crystal  space group  functional  result
Cs2CaPuO6  Fm-3m  r²SCAN  electrons per atom (filled shells, Cs 5p) 5.9; band centre from the valence band top (filled shells, Cs 5p) -5.97 eV; electrons per atom (filled shells, Pu 6d) 1.7; band centre from the valence band top (filled shells, Pu 6d) -3.11 eV; electrons per atom (filled shells, Pu 5f) 4.7; band centre from the valence band top (filled shells, Pu 5f) -2.08 eV
Sr14Al8As3  R-3  r²SCAN  electrons per atom (filled shells, Al 3p) 2.9; band centre from the Fermi level (filled shells, Al 3p) -2.02 eV; electrons per atom (filled shells, As 4s) 1.8; band centre from the Fermi level (filled shells, As 4s) -10.68 eV; electrons per atom (filled shells, As 4p) 4.9; band centre from the Fermi level (filled shells, As 4p) -2.67 eV
Pd2P2O7  C2/m  r²SCAN  electrons per atom (filled shells, Pd 4d) 8.5; band centre from the valence band top (filled shells, Pd 4d) -1.50 eV; electrons per atom (filled shells, P 3p) 1.0; band centre from the valence band top (filled shells, P 3p) -6.54 eV; electrons per atom (filled shells, O 2p) 4.8; band centre from the valence band top (filled shells, O 2p) -4.58 eV
KCrHfS4  Pm  r²SCAN  electrons per atom (filled shells, K 3p) 6.0; band centre from the valence band top (filled shells, K 3p) -13.70 eV; electrons per atom (filled shells, Cr 3d) 4.7; band centre from the valence band top (filled shells, Cr 3d) -2.04 eV; electrons per atom (filled shells, Hf 5d) 2.6; electrons per atom (filled shells, S 3p) 4.8